formula  system  functional  remark  mean effective coordination number of Si  mean bond length of Si [Å]  mean Bader charge of Si [e]  mean change in the bond vectors far from the dopants [Å]
Pca2_1 ZrO2 (111) slab in vacuum (6 cation layers)  polar c axis, 1×2 cell, 2 OH⁻ on the P+ face, 2 H⁺ on the P− face and 1 Si_Zr per 92 Å², Si in the P− surface cation layer  r2SCAN+rVV10  not checked against measurements  4.0  1.651  3.19  0.00
freestanding (110)-oriented rutile TiO2 (P42/mnm) film 6 cation layers thick  2×1 cell with bare faces: 1 Si substituted for Ti, 38 Å² cell, dopant layer = 2nd cation layer from the surface  r2SCAN+rVV10  not checked against measurements  5.8  1.811  3.24  0.01
unsupported 6-cation-layer Hf0.5Zr0.5O2 (111) slab cleaved from the monoclinic P21/c phase  Hf and Zr in alternate planes, bare, doped with 1 Si for Hf per 49 Å² cell, dopants in the middle layers  r2SCAN+rVV10  not checked against measurements  4.0  1.665  3.19  0.06